intermetallic VNi$_5$ (C2/m), (110) surface, 6.3 Å thin film by DFT-r2SCAN → surface formation energy 2.84 J/m^2
YAsO (Imm2), (100) surface, 7.8 Å thin film by SevenNet-l3i5 (machine-learned potential) → surface formation energy 0.82 J/m^2
CmAs (Fm-3m), (001) surface, 14.5 Å film by DFT-HSE06 (remark: doubtful: it includes the strain energy of another functional's geometry) → surface formation energy 0.64 J/m^2
intermetallic Ca$_3$Ni$_4$In$_4$ (I-43m), (001) surface, 7.7 Å thin film by DFT-HSE06 (remark: doubtful: it includes the strain energy of another functional's geometry) → surface formation energy 1.11 J/m^2